Simulation summary

Task: estimate the ωB97M-V//ωB97X-D3(BJ) result for gaseous BaF (name: barium monofluoride).
Answer: Ba 6s share of the orbital emptied by vertical ionization 88 %, share of the orbital emptied by vertical ionization that lies outside the free atoms' occupied shells 11 % and root-mean-square radius of the orbital emptied by vertical ionization 2.7 Å